Cr(SO4)F (space group C2/c), temperature: 600 K by r2SCAN+U → median group velocity of heat-carrying phonons along the direction of highest thermal conductivity 3.2 km s⁻¹, median heat-carrier lifetime in the most thermally conductive direction 2.2 ps
Cs2NaC6N9 (space group P6_3/m) by r2SCAN → highest polar longitudinal optical phonon frequency 2314 1/cm
MnP-type molybdenum monoarsenide (space group Pnma) by r2SCAN → phonon energy at 50% accumulation of the 77 K electrical resistivity 14 meV
ScAlTeO6 (space group P-31c), electrons by r2SCAN+SOC → Seebeck coefficient α for a doping density of 1e+18/cm³ at 300 K -618 μV/K, Seebeck coefficient α for a doping density of 1e+19/cm³ at 300 K -420 μV/K, Seebeck coefficient α for a doping density of 1e+20/cm³ at 300 K -228 μV/K, Seebeck coefficient α for a doping density of 1e+21/cm³ at 300 K -80 μV/K
ordered In0.75Al0.25Sb (space group I-42m) by r2SCAN+rVV10 → √⟨u²⟩ per Cartesian component for In at 0 K 0.043 Å, √⟨u²⟩ per Cartesian component for Al at 0 K 0.055 Å, √⟨u²⟩ per Cartesian component for Sb at 0 K 0.040 Å
AgCuHgSnTe4 (space group I-4), at 300 K by r2SCAN+rVV10 → phonon frequency at which cumulative κ_lat reaches 50% of the total 16 1/cm, phonon frequency at which cumulative κ_lat reaches 90% of the total 59 1/cm
LiScO2 (space group I41/amd) by r2SCAN → highest polar longitudinal optical phonon frequency 767 1/cm
D03 TaW3 by PBEsol+SOC → phonon energy at 50% accumulation of the 77 K electrical resistivity 20 meV
PaOBr3 (space group C2/m) by r2SCAN+rVV10 → average second-order on-site IFC of Pa atoms 328 N/m, average second-order on-site IFC of O atoms 171 N/m, average second-order on-site IFC of Br atoms 69 N/m
SrGaSbO5 (space group C2/c), positive charge carriers (holes) by r2SCAN+SOC → Seebeck coefficient α for a doping density of 1e+18/cm³ at 300 K 713 μV/K, Seebeck coefficient α for a doping density of 1e+19/cm³ at 300 K 515 μV/K, Seebeck coefficient α for a doping density of 1e+20/cm³ at 300 K 318 μV/K, Seebeck coefficient α for a doping density of 1e+21/cm³ at 300 K 131 μV/K
Ni3Sn (space group P63/mmc) by PBEsol+SOC → phonon energy at 50% accumulation of the 77 K electrical resistivity 17 meV
ScGeSe3 (space group Cmc2_1), positive charge carriers (holes) by r2SCAN+SOC (remark: The undoped crystal's own electrons and holes change the coefficient by 10 μV/K or more up to 10²¹ per cm³ at 300 K, up to 10²¹ at 600 K and up to 10²¹ at 900 K, and the second set's often at heavier doping and lower temperature too. Those values, of which some even have their sign reversed, hang on the overlap, and on giving electrons and holes the same relaxation time. r2SCAN can close a real gap. HSE06 gives these bands no gap) → Seebeck coefficient α for a doping density of 1e+18/cm³ at 300 K 0 μV/K, Seebeck coefficient α for a doping density of 1e+19/cm³ at 300 K 0 μV/K, Seebeck coefficient α for a doping density of 1e+20/cm³ at 300 K 0 μV/K, Seebeck coefficient α for a doping density of 1e+21/cm³ at 300 K 0 μV/K
Mn3FeB4 (space group Pm) by PBEsol → current-weighted MFP at 300 K 4.2 nm, net majority-spin polarisation of the electric current -43 %
Sb2OSeS (space group C2/m) by r2SCAN+SOC (remark: The undoped crystal's own electrons and holes change the coefficient by 10 μV/K or more up to 10¹⁸ per cm³ at 900 K, and the second set's often at heavier doping and lower temperature too. Those values hang on the gap, and on giving electrons and holes the same relaxation time. r2SCAN usually makes a gap too narrow. HSE06 gives these bands a gap of 1.57 eV) → undoped conductivity σ divided by scattering time τ at 600 K 0.00010 ×10¹⁸ per Ω m s, undoped conductivity σ divided by scattering time τ at 900 K 0.0089 ×10¹⁸ per Ω m s
Sr3CaGe2 (space group Ibam) by HSE06 → electronic part of the relative permittivity (ε_el) 11.9, optical index n 3.45, birefringence δ 0.150, R (below E_g) 0.303, electronic polarizability 38.4 Å³ per formula unit
Cu2ZnGeSe2S2 (space group Fmm2), positive charge carriers (holes) by r2SCAN+SOC (remark: The undoped crystal's own electrons and holes change the coefficient by 10 μV/K or more up to 10¹⁸ per cm³ at 600 K and up to 10¹⁹ at 900 K, and the second set's often at heavier doping and lower temperature too. Those values, of which some even have their sign reversed, hang on the gap, and on giving electrons and holes the same relaxation time. r2SCAN usually makes a gap too narrow. HSE06 gives these bands a gap of 1.13 eV) → maximum PF/τ at 300 K with a Seebeck coefficient of at least 100 μV/K in magnitude 9.1 ×10¹⁰ W/(m K² s)